Computed values

[PET-MAD-S 1.6 (machine-learned potential)] tetragonal Zr2TiIn intermetallic (P4/mmm), Ta_Zr defect, 1 in every 16 substituted: energy of substitution = 0.51 eV